{"compound": "TiN (titanium mononitride)", "system": "Nb_{Ti} defect, 12.5% Nb", "method": "revTPSS", "density of states within about 0.4 eV of the Fermi energy [states/eV per atom]": 0.401}
{"compound": "NiSeTe", "space_group": "P3m1", "system": "Fe_{Ni} defect, 1 in 9", "method": "r2SCAN+rVV10", "density of states within about 0.4 eV of the Fermi energy [states/eV per atom]": 0.484, "DOS spin polarization near EF [%]": -3.52, "largest local spin magnetic moment μ_spin [μ_B]": 2.654}
{"compound": "CN₅Ti₆", "space_group": "P1̄", "method": "r2SCAN", "density of states within about 0.4 eV of the Fermi energy [states/eV per atom]": 0.384}
{"compound": "Hf₆S₆SeTe₅", "space_group": "P31m", "method": "LDA", "density of states within about 0.4 eV of the Fermi energy [states/eV per atom]": 0.258}
{"compound": "δ-Pd2Al3", "space_group": "P-3m1", "system": "neutral Al vacancy (11-fold site), 30-atom cell", "method": "PBEsol", "density of states within about 0.4 eV of the Fermi energy [states/eV per atom]": 0.299}
{"compound": "Ti2Ga", "space_group": "P63/mmc", "system": "Ge substituting for Ga, 1 in 12", "method": "r2SCAN", "density of states within about 0.4 eV of the Fermi energy [states/eV per atom]": 0.938}
{"compound": "A15 AuZr₃", "space_group": "Pm3̄n", "method": "PBE", "density of states within about 0.4 eV of the Fermi energy [states/eV per atom]": 1.003}
{"compound": "Se₄TaW", "space_group": "P6̄m2", "system": "V_{Ta}⁰ defect, 24-atom cell", "method": "LDA", "density of states within about 0.4 eV of the Fermi energy [states/eV per atom]": 0.259}
{"compound": "Sr (strontium)", "space_group": "Im3̄m", "method": "PBEsol", "density of states within about 0.4 eV of the Fermi energy [states/eV per atom]": 1.291, "directionally averaged resistivity–mean free path product [10⁻¹⁶ Ω m²]": 30.17}
{"compound": "CuScSi", "space_group": "P31m", "method": "PBEsol", "density of states within about 0.4 eV of the Fermi energy [states/eV per atom]": 0.247}
{"compound": "orthorhombic NiGe", "space_group": "Pnma", "method": "LDA", "density of states within about 0.4 eV of the Fermi energy [states/eV per atom]": 0.344}
{"compound": "N₄NbTa₃", "space_group": "Pmm2", "system": "Mo_{Ta} defect (site 2 of 3), 1 in 12", "method": "PBE", "density of states within about 0.4 eV of the Fermi energy [states/eV per atom]": 0.086}